Within DFT (r2SCAN), I on As's site in cubic BAs (F-43m) is found to have a QTAIM charge of the I atom with the defect in the +2 charge state of -0.09 e and a QTAIM charge of the I atom with the defect in the +1 charge state of -0.01 e. Within DFT (r2SCAN), a Ti vacancy in a stack of amorphous HfO2 between TiN(001) electrodes with 5.2 more O per nm² (electrode site coordinated to 6 N, 4.3 Å in from interface 1, density per area 8.6×10¹³ cm⁻²) (remark: one site in one model) is found to have a shortest N-N distance across the vacancy of 3.07 Å. Within G0W0 from r2SCAN + r2SCAN relaxation energies, phosphorus incorporated on the magnesium sublattice (P_Mg) in MgZn₇Se₈ (F-43m, No. 216) (alloy with ordered site occupancies) (remark: an unsure finite-size correction; a charge may not be stable; the host's gap may be too narrow; not converged with the cell's size; not checked against measurements) is found to have a charge-state transition level (3+/2+) referenced to the VBM of 0.57 eV. the gas-phase dissociative ionization e⁻ + GeH2(NMe2) → GeH2 + NMe2⁺ (rearranged) + 2 e⁻ was studied in r2SCAN-D4//ωB97X-D3(BJ) (remark: not checked against measurements), where its thermodynamic threshold (T = 0 K) equals 8.15 eV. The V_Ir–I complex in iridium oxide (P4₂/mnm, No. 136) (I coordinated by 6 O, vacancy formation energy included, I referenced to I2 gas and removed Ir to elemental Ir) was studied in DFT (r2SCAN) (remark: not checked against measurements), where its solution energy E_sol excluding zero-point energy equals 3.98 eV and its ZPE-corrected solution energy equals 4.01 eV. Within r2SCAN+rVV10, a Zr atom (bonded to 4 N, and to 2 Si of the surface) of intact adsorbed Zr(NEtMe)4 on bare Si(100), with buckled dimers (p(2×2)) (coverage 0.42 per nm²) (remark: partly dissociated, with a bond stretched by over 18%) is found to have a shortest Zr–N bond length of 2.06 Å, a length of the longest zirconium–nitrogen bond of 2.44 Å, a shortest Zr–Si bond length to the surface of 2.97 Å, a distance from Zr to the farthest surface Si atom bonded to it of 3.21 Å and a height along the surface normal, measured from the adsorbate-free slab's topmost heavy atom of 2.0 Å. A surface Hf atom (bonded to 5 O, and to C of the adsorbate; 1.8 Å below the adsorbate-free surface's top heavy atom) beside intact adsorbed CF2 on hydroxylated m-HfO₂(-111) slab with 2.3 singly coordinated and 2.3 bridge-bonded OH groups per nm² of surface (adsorbed at an areal density of 0.76/nm²) was studied in HSE06 ΔSCF on r2SCAN+rVV10 geometries (remark: its lab check passed, but had no case like this; its calibration, in a metal, may not carry over; at best metastable, as a reacted form is lower; a bond of the surface opens; less sure for a transition metal in a compound), where its binding energy Eb of the hafnium 4f7/2 level with respect to the vacuum level of the surface without adsorbates (calibrated to one measured line) equals 21.27 eV. Within PBEsol on HSE06 geometries, the phosphorus–hafnium complex (P_Si–Hf_Si) in β-silicon nitride (charge 0, spin 1/2, about C1 symmetry, nucleus: Si with 4 N at 1.66 to 1.74 Å, 3.05 Å from the atom with the most spin) (remark: this charge is never the stable one) is found to have an atomic spin population (Voronoi partitioning) of 0.011 electrons. the reaction AlHI* → AlH* + I* on Al/Ir-terminated IrAl(110) was studied in rev-vdW-DF2 (remark: this method missed its lab check; a bond is so stretched that an adsorbate may be little more than its pieces), where its activation energy from the adsorbed reactant equals 0.69 eV. An O atom (bonded to 2 In and 1 Ga at 1.93 to 2.18 Å) in In-Ga-Zn oxide (amorphous, 3:2:1 metal atomic ratio) (undefected host, quenched structure no. 3) was studied in DFT (r2SCAN) (remark: such values missed their lab check; a learned potential made the glass), where its ¹⁷O C_Q equals -3.54 MHz and its EFG tensor asymmetry equals 0.85. alpha-WB (I41/amd) was studied in PBEsol + Boltzmann transport (remark: the same calculation in r2SCAN missed its lab check), where its electron-phonon resistivity at 673 K along [100] equals 34.8 μΩ cm, its ρph along the c axis at 673 K equals 48.6 μΩ cm and its direction-averaged phonon-limited resistivity at 673 K equals 38.5 μΩ cm. Within r2SCAN-D4//ωB97X-D3(BJ), the gas-phase dissociative ionization e⁻ + MgCp(OSiMe3) → MgCp⁺ + OSiMe3 + 2 e⁻ (remark: not checked against measurements) is found to have a thermodynamic threshold (T = 0 K) of 11.39 eV. Within rev-vdW-DF2, the band of the Si-O stretch of OH bonded to Hf and Si (mixed with the C-C stretch of CH3 bonded to C; one mode per cell) at the reacting site after the step O-H* + Hf(OiPr)4 → O-Hf(OiPr)3* + iPrOH on α-cristobalite SiO₂(101) slab bearing 4.9 single silanols (≡Si-OH) per square nanometer of surface (simulation cell of 1.6 nm²) (remark: such values missed their lab check in r2SCAN+rVV10; the product may have lower forms) is found to have a harmonic vibrational frequency of 841 cm-1. Within LAK on r2SCAN geometries, a Ga atom (bonded to 4 O; 3.45 Å from the defect) at an O vacancy holding one H (charge -1; as H on metal; the missing O was bonded to 1 In, 1 Ga and 2 Zn; nearest metals Zn at 1.9 Å, Zn at 2.0 Å, Ga at 2.2 Å, In at 2.2 Å and Ga at 3.4 Å) in In-Ga-Zn oxide (amorphous, 1:4:1 metal atomic ratio) (remark: such values missed their lab check; a learned potential made the glass; metals trap two of the electrons, and in HSE06 such forms are almost never as stable as charge +1; includes a lasting rearrangement of the glass) is found to have a quadrupole interaction constant C_Q of the ⁷¹Ga nucleus of 16.4 MHz. the gas-phase insertion HfCl4 + SiHCl → Hf(SiHCl2)Cl3 was studied in PBE0-D3(BJ)//ωB97X-D3(BJ) (remark: the same calculation in ωB97M-V missed its lab check on transition metals' reaction enthalpies; the bond is only partly broken in the product), where its ΔrH(298 K) equals -102.7 kJ mol⁻¹. Within rev-vdW-DF2, the reaction Rh(cod)(Cp)* → Rh(cyclo[CCH2CH2CHCHCH2CH2CH])(Cp)* + H* on Rh(211) precovered with 7.9 NH per nm² (1.78 nm² cell, cod: 1,5-cyclooctadiene) (remark: this method missed its lab check on clean surfaces' barriers; it binds differently on the clean surface) is found to have a transition-state destabilisation relative to the clean surface, both energies referenced to the gas (positive = less stable) of 3.17 eV. Within r2SCAN+rVV10//rev-vdW-DF2, MoF5 adsorbed on Si-terminated Mo3Si(110) precovered with 17.7 Si per nm² (1.35 nm² cell) (remark: the same calculation in rev-vdW-DF2 missed its lab check on clean surfaces; the surface itself rearranges; the search may have missed a lower arrangement of the layer) is found to have an energy of adsorption (negative = exothermic) of -2.45 eV. AlH3(N(CH3)3) adsorbed on Al/Ni-terminated NiAl(110) precovered with 3.0 Me-amd per nm² (1.64 nm² cell, Me-amd: N,N'-dimethylacetamidinate) was studied in RPBE//rev-vdW-DF2 (remark: a rough estimate, and no saddle), where its energy required to push the molecule through the adsorbed layer, relative to the gas equals 2.51 eV. Within PBE0-D3(BJ)//ωB97X-D3(BJ), the gas-phase protolysis Co(acac)2 + (CH3)2NNH2 → Co(CH3N(CH3)NH)(acac) + Hacac (Hacac: acetylacetone (enol), acac: acetylacetonate) (remark: the same calculation in ωB97M-V missed its lab check on transition metals' reaction enthalpies; a ground state's spin is unsure) is found to have a ΔrH(298 K) of 128.9 kJ mol⁻¹. the reaction Ir(MeCp)(cod)* → Ir(MeCp)* + cod* on Ir(111) precovered with 0.6 (MeCp) per nm² (1.61 nm² cell, cod: 1,5-cyclooctadiene) was studied in RPBE//rev-vdW-DF2 (remark: DFT didn't follow the whole path; it binds differently on the clean surface; the clean surface's value is doubtful), where its transition-state destabilisation relative to the clean surface, both energies referenced to the gas (positive = less stable) equals 0.42 eV. A Cl atom (in Cl3Ti; bonded to Ti) of reacted TiCl4 (split into Cl3Ti (on Ge and Si) and Cl (on Si)) on (100)-oriented Si₀.₅Ge₀.₅ with a bare surface (tilted dimers, p(2×2) superstructure) (adsorbed at an areal density of 0.82/nm²) was studied in HSE06 ΔSCF on r2SCAN+rVV10 geometries (remark: not checked against measurements; one random arrangement of the alloy; other products may be lower; less sure, as electrons probably drifted into a level that the hole pulls down), where its EB(Cl 2p3/2) − EB(Cl 2p3/2, Cl bonded to Ti in TiCl₄ gas) equals -2.49 eV. Zn-Se bond breaking by OH⁻(aq) in ZnSe modeled as a Zn(OH)(H₂O)₂-SeH cluster (hydrolysis in 1 M etchant with 3 extra explicit solvent waters) was studied in LC-ωPBE-D3(BJ)/SMD//B3LYP-D4 (remark: this method missed its lab check; the change with temperature is unreliable; the metal has fewer neighbors than in many solids, so may react far more easily than its film; the metal may hold too few waters; ωB97M-V's barriers on metals are below measured ones), where its log10(k_Eyring/s⁻¹) per bond at 80 °C with 1 mol/L etchant equals 6.2. Within LC-ωPBE-D3(BJ)/SMD//B3LYP-D4, the aqueous cleavage of the Si-Ge bond of Si(OH)3-GeH3 (a cluster model of SiGe) by HF2⁻ (3 further explicit waters, etchant at 1 mol/L, associative path) (remark: this method missed its lab check) is found to have a Gibbs free energy change at 25 °C from the separated reactants to the second intermediate, with the bond broken and a new group bonded to the central atom of 35.0 kJ mol⁻¹. Within DFT (PBEsol), cadmium telluride (F-43m, No. 216) (compressive loading in the [111] direction, uniaxial stress state) (remark: not checked against measurements; in r2SCAN an instability sets in before the peak) is found to have a first-peak true compressive stress of the perfect crystal of 8.15 GPa and a compressive ε_eng at σ_peak of 25 %. Within PBEsol ΔSCF on r2SCAN+rVV10 geometries, a surface Co atom (bonded to H and 9 Co; level with the adsorbate-free surface's top heavy atom; one of 2 alike) beside the adsorbed product of the step B2H6 → H* + B2H5* (B2H6 dissociates at its B-H bond) on bare Co(0001) surface (adsorbed at an areal density of 1.19/nm²) (remark: its lab check passed, but had no case like this; its calibration, in a metal, may not carry over; the product may have lower forms; about the mean of a spin-split line) is found to have a Co 2p3/2 BE (vs. EF, one-point calibration to experiment) of 778.18 eV. the EI fragmentation Fe(C₄H₆)(CO) + e⁻ → [CO]⁺ + Fe(C₄H₆) + 2e⁻ (gas phase) (ligand: butadiene) was studied in CCSD(T)//ωB97X-D3(BJ) (remark: not checked against measurements; some of this molecule's thresholds have a large triples correction), where its thermodynamic threshold (T = 0 K) equals 15.78 eV. Na/TaC(100) (single adatom, bare surface) was studied in transition-state theory on rev-vdW-DF2 with r2SCAN+rVV10's prefactor (remark: the same calculation in r2SCAN+rVV10 missed its lab check on barriers; the program warned about an electronic state), where its hopping rate per path in the easiest direction at 25 °C equals 2.4e+10 s⁻¹ and its hopping rate per path in the easiest direction at 100 °C equals 5.4e+10 s⁻¹. ZrO₂ with the monoclinic P21/c structure and dual cation substitution by Ba (6.25%) and Nb (12.5%) (fully relaxed Zr₂₆Nb₄Ba₂O₆₄ supercell, one special quasi-random structure) was studied in DFT (PBEsol) (remark: not checked against measurements), where its pseudocubic short-axis length equals 5.171 Å, its intermediate pseudocubic lattice parameter equals 5.230 Å and its largest pseudocubic lattice parameter equals 5.305 Å. Within RPBE on r2SCAN geometries, Mo migration by the vacancy mechanism in RuSi (Pm-3m) (on Ru's site, paired with a vacancy of Ru) (remark: the same calculation in r2SCAN missed its lab check; may not be converged with the cell's size; an upper bound) is found to have a Q at fixed vacancy concentration of 3.31 eV. the reaction SiCl2OC(CH3)(CHC(CH3)(O))* → acac* + SiCl2* on Co/Si-terminated CoSi2(110) (acac: acetylacetonate) was studied in r2SCAN+rVV10//rev-vdW-DF2 (remark: not checked against measurements), where its reaction energy at infinite separation of the adsorbed species equals 0.28 eV. The zinc–fluorine complex (Zn_Sn–F_O) in rutile tin dioxide (charge 0, spin 1/2, about Cs symmetry, nucleus: Sn with 6 O at 2.03 to 2.09 Å, 4.8 Å from the atom with the most spin, mean of 2 alike) was studied in hybrid DFT (HSE06) (remark: the isotropic part lacks core polarization), where its smallest-magnitude principal value of the ¹¹⁹Sn hyperfine tensor equals 11.1 MHz, its ¹¹⁹Sn HFC tensor principal value (second largest in magnitude) equals 14.1 MHz and its largest-magnitude principal value of the ¹¹⁹Sn hyperfine tensor equals 14.2 MHz. the reaction H₂* → 2 H* on Al-terminated Al₃Ta(110) precovered with 10.0 C per nm² (A = 1.4 nm²) was studied in harmonic transition-state theory on rev-vdW-DF2 (remark: this method missed its lab check on clean surfaces' barriers; the surface itself rearranges; counts from the reactant's rearranged layer; may include a further rebuilding of the surface; a lower path may have been missed), where its log10 of the reactive sticking coefficient at 300 °C, neglecting site blocking by the layer equals -4.7.